First-principles data

BaZrWN4 (space group No. 11), neutral V_Zr, 28-atom supercell, elemental reference states / MS-PBEl (remark: doubtful: it includes the strain energy of another functional's geometry) / energy of formation: 9.8 eV
BaMg5Pt2(010) surface (space group No. 71), 12.2-Å-thick slab / v2-sregTM / theoretical E_gap: 0.0 eV
Sc3CuAl2 (space group No. 123) / vdW-DF3-opt2 (remark: doubtful: it includes the strain energy of another functional's geometry) / formation energy per atom: -0.4 eV atom⁻¹
Ti3Nb2Ru5(101) surface (space group No. 123), 9.0-Å-thick slab / r²SCAN / ⟨d_NN⟩: 2.579 Å / slab thickness between the outermost nuclei: 8.077 Å / minimum interatomic distance: 2.488 Å
ZnSe (space group No. 59) / HSE03 / theoretical E_gap: 2.1 eV [measured: ZnSe (phase not stated): band gap 2.8 eV (77 K)]
Li8N2Te (space group No. 109), P_Te, on 1 of 4 sublattice sites / r²SCAN+D3(BJ)-ATM / net magnetic moment of the simulation cell (spin only): 0.987 μB / maximum atom-resolved spin moment: 0.151 μB
SnGeSi4 (space group No. 6), Ga_Si (site 4 of 8), on 1 of 16 sublattice sites / r²SCAN (remark: doubtful) / ΔE_sub: -0.1 eV
LaCrS3(001) surface (space group No. 62), 19.4-Å-thick slab / optB88-vdW / electron affinity χ: 4.5 eV
InBi (space group No. 129) / PBEsol / a-axis length: 4.884 Å / unit-cell parameter c: 4.908 Å [measured: a = 5 Å (tetragonal PbO (B10) type, X-ray diffraction)]
YAg2Si2 (space group I4/mmm), Ca substituting for Y, 1 in 5 / PBEsol / ΔE_sub: 0.6 eV
ZrFeRhGa (space group F-43m), (110) surface, 4.3 Å film / r²SCAN+SOC / γ_surf: 1.6 J m-2
Ca2ScAgTe4 (space group No. 10) / HSE06 / a-axis length: 7.502 Å / lattice parameter b: 4.367 Å / unit-cell parameter c: 7.631 Å / crystal density: 5.237 g/cc / ⟨d_NN⟩: 3.020 Å / angle β between the conventional lattice vectors a and c: 109.5 deg